{"compound": "gallium nitride (GaN)", "space_group": "P6₃mc", "system": "substitutional F on the N site at a pure-screw threading dislocation (b = c), screw dislocation, b = [0001], line parallel to b, lowest-energy core configuration found, 1 defect per 10.4 Å of dislocation length", "method": "dielectric-dependent r²SCAN hybrid on r²SCAN geometries", "remark": "the same calculation in r2SCAN missed its lab check in Si", "Eb to the dislocation (q = +2, Eb > 0 attractive) [eV]": 2.45}
{"compound": "Sn interstitial in amorphous SiOCN with an H content of 11%", "system": "charge 0 e, most stable site in each amorphous cell, cell-averaged", "method": "DD-PBE0 on r²SCAN geometries", "remark": "not checked against measurements; the glass is a bond-switching model", "formation energy with μ_Sn set to the energy of an isolated Sn atom [eV]": -1.62}
{"compound": "DEZ precursor on the otherwise clean GaP(110) surface", "system": "molecular adsorption, coverage 0.80 nm⁻²", "method": "r²SCAN+rVV10", "remark": "at best metastable, as a reacted form is lower in r2SCAN+rVV10", "shortest Zn-Ga bond length between adsorbate and surface [Å]": 2.78, "shortest Zn-P bond length between adsorbate and surface [Å]": 2.48, "shortest C-Ga bond length between adsorbate and surface [Å]": 2.28, "largest-magnitude change in Zn-C bond length on adsorption (signed) [Å]": 0.213, "largest adsorption-induced change in C-C bond length [Å]": 0.020, "largest-magnitude change in C-H bond length on adsorption (signed) [Å]": 0.010}
{"compound": "surface reaction CHCHC(C)CHCH* → CHCHCCHCH* + C* on HfSi(210) terminated by silicon (axes b < c < a)", "method": "RPBE//rev-vdW-DF2", "remark": "the surface itself rearranges", "activation energy (Ea) relative to the adsorbed reactant state [eV]": 0.92}
{"compound": "bare, unpassivated NiSi(010) (space group No. 62, Pnma setting, b shortest)", "system": "surface Si atom (bonded to 4 Ni and Si, and to S of the adsorbate; level with the adsorbate-free surface's top heavy atom) beside reacted BuSH (split into C4H9S (on Si) and H (on Si)), adsorbate coverage of 0.89 per nm²", "method": "RPBE ΔSCF on r²SCAN+rVV10 geometries", "remark": "its lab check passed, but had no case like this; the thin slab distorts; the surface is metastable, as it has a lower form; other products may be lower", "BE(Si 2p3/2) relative to the Fermi edge with single-line experimental calibration [eV]": 99.65, "Si 2p3/2 chemical shift referenced to the substrate's own Si 2p3/2 line [eV]": -0.03}
{"compound": "tetragonal (P42/nmc) HfO2 with Sc on 6.25% of the cation sites and P on 6.25% of the cation sites", "system": "stress-free, one quasi-random Hf28Sc2P2O64 cell", "method": "r²SCAN+rVV10", "remark": "the tetragonal cell is distorted, and is tetragonal only on average", "volume per cation site [Å³]": 32.99}
{"compound": "Zn4SeS3", "space_group": "P-43m", "system": "Bi on S's site, an ordered alloy", "method": "G0W0@r²SCAN + r²SCAN relaxation energies", "remark": "spin-orbit coupling matters here, and is left out; the host's gap may be too narrow; not converged with the cell's size; not checked against measurements", "(0/-1) thermodynamic transition level above the valence band edge [eV]": 1.86}
{"compound": "monoclinic HfO₂", "space_group": "P2₁/c", "system": "Mg at the Hf position complexed with Si at the Hf position (MgHf–SiHf), charge -1, spin 1/2, about C1 symmetry, nucleus: Mg with 6 O at 2.06 to 2.30 Å, part of the defect, 3.1 Å from the atom with the most spin", "method": "r²SCAN on HSE06 geometries", "remark": "this charge is never the stable one", "magnesium-25 quadrupole coupling constant eQV_zz/h [MHz]": 8.48, "Voronoi atomic spin population ρ [electrons]": 0.001}